Simulation summary

Formula, Symmetry, Case, Method, Remark, Result
omeiite (OsAs2), Pnnm, "(101) surface, ending in As over Os", DFT (r2SCAN), -, outward relaxation of surface As atoms relative to the slab center -0.07 Å
monoclinic HfO2, -, "In hopping between interstitial positions, triply positive", DFT (r2SCAN), -, energy barrier for migration within the (-1 0 2) plane 2.39 eV; upper limit on E_mig for 3D diffusion 2.48 eV
Cd2SnSiAs4, "I-4, #82", "Cd-site vacancy (VCd), Wyckoff site 2c, atomic coordinates 0, 0.5, 0.25", r2SCAN+rVV10 with HSE06 band edges, further charges may be stable, 0–0 transition energy for electron capture starting from charge state +2 0.60 eV; lattice relaxation energy for electron capture by the +2 charge state 0.29 eV; mean phonon energy of the q → q − 1 electron-capture transition with q = +2 15 meV; Huang–Rhys factor (lower bound) for electron capture in the +2 charge state 19.6; classical barrier for nonradiative electron capture in the +2 charge state 0.08 eV; emission peak energy for radiative electron capture in charge state +2 0.30 eV
AgCuHgSiS4, "I-4, #82", "(112) facet, top layer half a layer of S, then 2 S, from the bulk band edges", hybrid DFT (HSE06), -, ionisation energy 6.19 eV
TaIr, Pmma, "(100) surface, ending in TaIr over TaIr", DFT (r2SCAN), -, mean in-plane tensile surface stress 4.7 N/m
Rb2Co3S4, "Ibam, #72", "(110) facet, top layer half a layer of Co, then 2 S and Rb, from the bulk band edges", hybrid DFT (HSE06), -, ionisation energy 5.88 eV
La2BiCuS5, "Pnma, #62", "(001) facet, top layer Cu, then S", DFT (r2SCAN), -, surface formation energy 0.68 J m-2
YBS3O12, "C2/c, #15", O self-interstitial (O_{i}), r2SCAN with HSE06 band edges, -, (+2/+1) defect level above the top of the valence band 0.20 eV; (+2/+1) defect level below the bottom of the conduction band 7.37 eV; (+1/0) defect level above the top of the valence band 1.58 eV; (+1/0) defect level below the bottom of the conduction band 5.98 eV; (0/-1) defect level above the top of the valence band 3.48 eV; (0/-1) defect level below the bottom of the conduction band 4.09 eV